We ran r2SCAN on an In atom (neighbours O at 2.05, 2.13, 2.16, 2.17 and 2.31 Å; nearest metal Ga at 3.10 Å; 2.26 Å from the defect) at an O vacancy (charge +2; the missing O was bonded to 2 In and 2 Ga; nearest metals In at 2.3 Å, Ga at 2.5 Å, In at 2.6 Å, Ga at 3.0 Å and Ga at 3.3 Å) in low-density non-crystalline InGaZnO$_4$ (mass density 5.53 g/cm³) (remark: such values missed their lab check, which had only other elements; a learned potential made the glass) and found that its QCC C_Q for In-115 is 269 MHz and its asymmetry parameter of the nuclear quadrupole interaction is 0.31.
We ran LAK on r2SCAN geometries on an In atom (bonded to 5 O; 3.34 Å from the defect) at interstitial H (charge -1; as H on metal; nearest metals In at 1.8 Å, Ga at 1.9 Å, Ga at 3.2 Å, In at 3.3 Å and Ga at 3.7 Å) in indium gallium oxide (amorphous, 1 In per 2 Ga) (remark: such values missed their lab check, which had only other elements; a learned potential made the glass; usually not the lowest form at this charge) and found that its QCC C_Q for In-115 is 138 MHz.
We ran HSE06 on r2SCAN geometries on an In atom (bonded to 5 O; 3.93 Å from the defect) at an O vacancy holding one H (charge +1; as H on metal; the missing O was bonded to 1 In, 1 Ga and 2 Zn; nearest metals Ga at 1.7 Å, Zn at 2.1 Å, In at 2.5 Å, Zn at 2.8 Å and Zn at 3.5 Å) in amorphous InGaZnO_x (In/Ga/Zn molar ratio 4/2/3) (remark: such values missed their lab check, which had only other elements; a learned potential made the glass) and found that its QCC C_Q for In-115 is -237 MHz.
When an In atom (bonded to 6 O; 2.73 Å from the defect) at interstitial H (charge +1; as a hydroxyl; nearest metals In at 2.3 Å, Ga at 2.6 Å, In at 2.6 Å, In at 2.7 Å and Ga at 2.9 Å) in amorphous In-Ga-Zn oxide (In:Ga:Zn = 2:2:1) is calculated with r2SCAN (remark: such values missed their lab check, which had only other elements; a learned potential made the glass; the sign means little, as η is near 1), the QCC C_Q for In-115 is 200 MHz and the asymmetry parameter of the nuclear quadrupole interaction is 0.92.
We ran LAK on r2SCAN geometries on an In atom (neighbours O at 2.01, 2.03, 2.12, 2.17 and 2.57 Å; nearest metal Ga at 3.05 Å; 2.51 Å from the defect) at an O vacancy (charge +2; the missing O was bonded to 2 In and 1 Ga; nearest metals Ga at 2.2 Å, In at 2.5 Å, In at 2.6 Å, Ga at 3.1 Å and In at 3.4 Å) in amorphous InGaZnO_x (In/Ga/Zn molar ratio 1/4/1) (remark: such values missed their lab check, which had only other elements; a learned potential made the glass) and found that its QCC C_Q for In-115 is 314 MHz and its asymmetry parameter of the nuclear quadrupole interaction is 0.47.
We ran r2SCAN on an In atom (bonded to 5 O at 2.01 to 2.53 Å) in amorphous InGaZnO_x (In/Ga/Zn molar ratio 5/1/3) (defect-free, quenched sample 4) (remark: such values missed their lab check, which had only other elements; a learned potential made the glass) and found that its QCC C_Q for In-115 is 187 MHz and its asymmetry parameter of the nuclear quadrupole interaction is 0.82.
When an In atom (bonded to 6 O at 2.08 to 2.41 Å) in indium zinc oxide (amorphous, 1 In per 1 Zn) (defect-free, quenched sample 4) is calculated with r2SCAN with semicore states (remark: such values missed their lab check, which had only other elements; a learned potential made the glass), the QCC C_Q for In-115 is 257 MHz.
When an In atom (bonded to 5 O; 2.56 Å from the defect) at interstitial H (charge +1; as a hydroxyl; nearest metals Ga at 2.5 Å, In at 2.6 Å, Zn at 2.7 Å, Ga at 2.9 Å and Ga at 3.3 Å) in amorphous InGaZnO_x (In/Ga/Zn molar ratio 1/3/2) is calculated with r2SCAN (remark: such values missed their lab check, which had only other elements; a learned potential made the glass), the QCC C_Q for In-115 is -128 MHz and the asymmetry parameter of the nuclear quadrupole interaction is 0.55.
We ran HSE06 on r2SCAN geometries on an In atom (bonded to 5 O at 2.08 to 2.44 Å) in amorphous In2O3 (defect-free, quenched sample 3) (remark: such values missed their lab check, which had only other elements; a learned potential made the glass) and found that its QCC C_Q for In-115 is -170 MHz.
When an In atom (bonded to 6 O; 3.40 Å from the defect) at interstitial H (charge -1; as a hydroxyl; nearest metals Zn at 2.4 Å, Zn at 2.5 Å, In at 2.6 Å, In at 2.8 Å and In at 3.0 Å) in amorphous In-Ga-Zn oxide (In:Ga:Zn = 2:1:1) is calculated with r2SCAN (remark: such values missed their lab check, which had only other elements; a learned potential made the glass; metals trap two of the electrons, and in HSE06 such forms are almost never as stable as charge +1), the QCC C_Q for In-115 is -154 MHz and the asymmetry parameter of the nuclear quadrupole interaction is 0.85.
We ran r2SCAN on an In atom (bonded to 5 O at 2.06 to 2.26 Å) in indium gallium oxide (amorphous, 3 In per 1 Ga) (defect-free, quenched sample 4) (remark: such values missed their lab check, which had only other elements; a learned potential made the glass) and found that its QCC C_Q for In-115 is -190 MHz and its asymmetry parameter of the nuclear quadrupole interaction is 0.72.
When an In atom (with a share of the trapped electrons; neighbours O at 2.20, 2.20, 2.25 and 2.46 Å; nearest metal Zn at 2.85 Å; 3.07 Å from the defect) at interstitial H (charge -1; as a hydroxyl; nearest metals Zn at 2.3 Å, Zn at 2.4 Å, Zn at 2.4 Å, Zn at 2.5 Å and In at 2.8 Å) in amorphous In-Zn oxide (In:Zn = 1:5) is calculated with HSE06 on r2SCAN geometries (remark: such values missed their lab check, which had only other elements; a learned potential made the glass; it may ionize in a larger cell; metals trap two of the electrons, and in HSE06 such forms are almost never as stable as charge +1; the sign means little, as η is near 1), the QCC C_Q for In-115 is 155 MHz and the asymmetry parameter of the nuclear quadrupole interaction is 0.98.